r2SCAN predicts that the Pb_Ti defect in FeB-type TiB (Pb doping level: 6.25%) has an a of 6.151 Å, a b of 3.057 Å, a cell length c of 4.600 Å, a mean distance between the dopant and its 7 nearest neighbours of 2.560 Å and a relative variation of the volume per atom of 2.086 %.
r2SCAN gives Ru₂Co₃ intermetallic (No. 156) an a of 2.618 Å and a cell length c of 20.30 Å.
r2SCAN+D3(BJ) gives the Cu_Hg defect in mercury oxide HgO (No. 15) (1/18 substitution) an a of 6.287 Å, a b of 3.489 Å, a cell length c of 6.513 Å, a mean distance between the dopant and its 2 nearest neighbours of 1.903 Å and a relative variation of the volume per atom of -3.085 %.
r2SCAN gives Tl substituting for Ga in La2Au4GaGe3 (P-4m2) (1 in 4) an a of 4.450 Å, a cell length c of 10.72 Å, a mean distance between the dopant and its 4 nearest neighbours of 2.797 Å and a relative variation of the volume per atom of 1.418 %.